Computed values

Calculations on cubic Mg3O4V [Pm-3m] (start: r²SCAN) with spin-polarised G0W0 from r2SCAN (with r2SCAN+U's spin-orbit coupling added) yield a G0W0 quasiparticle band gap including spin-orbit coupling (r2SCAN starting point) of 2.96 eV, a conduction band edge spin splitting (r2SCAN+G0W0 with SOC) of 0.00 eV and a position of the lowest empty d state relative to the CBM from r²SCAN-based G₀W₀ with spin-orbit coupling of 1.85 eV.